Simulation summary

We ran PBE on an I substitutional on Se (site 4 of 4) in ordered Hf₀.₅Zr₀.₅Se₂ [P3̄m1, #164] (1 in 24) (remark: doubtful) and found that its net spin moment of the cell is 0.000 μB and its largest spin moment on one atom is 0.000 μB. When a neutral vacancy on the O sublattice (3-fold site) in zinc hafnium tin oxide Zn₂HfSnO₆ [R3, #146] (40-atom cell, from the pure elements) is calculated with PBE (remark: doubtful: it includes the strain energy of another functional's geometry), the defect formation energy is 3.89 eV. We ran PBEsol on ordered Zr₀.₅Ti₀.₅Ge₀.₅Si₁.₅ (100) [C2, #5] (8.7 Å film) and found that its work function is 4.05 eV. When the (100) surface plane of sodium lithium telluride Na₂LiTe₃ [Cmcm, #63] (7.0 Å film) is calculated with PBEsol, the density of states within about 0.2 eV of the Fermi level is 0.326 states/eV per atom. Measurements on Cd (P63/mmc) find a work function of 4 eV (photoelectric). When the (101) surface plane of Cd (cadmium) [I4/mmm, #139] (13.9 Å film) is calculated with r2SCAN, the work function is 4.25 eV. When a 2D sheet of ordered WS₁.₅Se₀.₅ [Cm, #8] (2 layers) is calculated with PET-OMat-S+D3(BJ) (machine-learned potential), the cleavage energy is 0.55 J/m². When Au [Im-3m] is calculated with PBEsol (remark: doubtful), the density of states within about 0.2 eV of the Fermi level is 0.281 states/eV per atom. When the (010) surface plane of calcium magnesium fluoride CaMgF₄ [Cmmm, #65] (14.3 Å film) is calculated with LAK, the electron affinity is 2.55 eV. We ran r2SCAN on NiAs-type chromium monotelluride (112̄0) (8.1 Å film) (remark: doubtful: it includes the strain energy of another functional's geometry) and found that its surface energy is 0.45 J/m². When the (112̄0) surface plane of indium gallium aluminum arsenide InGaAlAs₃ [P3m1, #156] (4.1 Å film) is calculated with HSE06@PBE, the calculated band gap is 2.33 eV. We ran PBE on the (112̄0) surface plane of ZnSiN₂ (zinc silicon nitride) [R3m, #160] (6.2 Å film) and found that its ionization potential is 5.63 eV. We ran r2SCAN on γ-yttrium disilicate (010) (5.4 Å film) and found that its ionization potential is 6.41 eV.